DFT results

According to vdW-DF3-opt1, a MnP-type iridium monosilicide(010) slab (9.7 Å thick film) (remark: doubtful: it includes the strain energy of another functional's geometry) has a surface formation energy of 2.20 J m-2.
At the DFT (LDA) level, a rhombohedral ordered Ga₀.₅Al₀.₅Bi(11-20) slab in R3m (4.5 Å thick film) (remark: doubtful: it includes the strain energy of another functional's geometry) shows a surface formation energy of 0.48 J m-2.
At the hybrid DFT (HSE06) level, a hR24-tungsten triboride(10-10) slab (7.5 Å thick film) (remark: doubtful: it includes the strain energy of another functional's geometry) shows a surface formation energy of 3.92 J m-2.
According to CHGNet 0.3.0 (machine-learned potential), a trigonal Cs₂LiCrBr₆(10-10) slab in P-3m1 (19.3 Å thick film) has a surface formation energy of 0.04 J m-2.
At the hybrid DFT (HSE06) level, a trigonal PtNi₃Al₆(11-20) slab in P3m1 (6.1 Å thick film) (remark: doubtful: it includes the strain energy of another functional's geometry) shows a surface formation energy of 1.76 J m-2.
At the r2SCAN+SOC level, the (100) surface of CrAl4 in I4/m (9.7 Å film) (remark: doubtful: it includes the strain energy of another functional's geometry) shows a surface formation energy of 1.45 J m-2.
According to TM, a tetragonal BaAg₂Zn₂(100) slab in I4/mmm (7.1 Å thick film) (remark: doubtful: it includes the strain energy of another functional's geometry) has a surface formation energy of 0.84 J m-2.
According to PET-MAD-S 1.6 (machine-learned potential), a tetragonal BaZn₃Ga(100) slab in I4mm (9.0 Å thick film) has a surface formation energy of 0.79 J m-2.